Calculated properties

fluorinated monoclinic HfO2(-111), with 18.3 F per nm², one impact of a neutral 50 eV Ar atom, incident along the normal, aimed at a point 0.1 Å from the highest atom, which is F, on a line that passes 0.08 Å from F 1.8 Å above the top and 0.69 Å from Hf at the top, slab at 0 K by r²SCAN molecular dynamics (remark: not checked against measurements; one trajectory, not a mean) -> kinetic energy of the reflected Ar 0.17 eV, share of its energy that the reflected Ar keeps 0.3 %, kinetic energy of the F ejected from the front 19.17 eV, exit angle of the F ejected from the front (from the normal) 55 degrees, exit angle of the reflected Ar (from the normal) 30 degrees, scattering angle of the reflected Ar (from its incident direction) 150 degrees
β-phase Si3N4(0001) with F at 6.0 per nm² and NH at 6.0 per nm², one impact of a neutral 25 eV Ar atom, incident along the surface normal, aim point 0.1 Å from the topmost Si, trajectory 0.93 Å from F (1.1 Å above the top) and 0.10 Å from Si (0.1 Å below the top), T = 0 K by r²SCAN molecular dynamics (remark: not checked against measurements; one trajectory, not a mean) -> kinetic energy of the reflected Ar 2.81 eV, share of its energy that the reflected Ar keeps 11.2 %, exit angle of the reflected Ar (from the normal) 12 degrees, scattering angle of the reflected Ar (from its incident direction) 168 degrees